Calculations on Sc<sub>2</sub>Hf<sub>2</sub>ZrSi<sub>3</sub>(001) surface in Cmcm, no. 63 with r2SCAN yield a work function of 3.3 eV.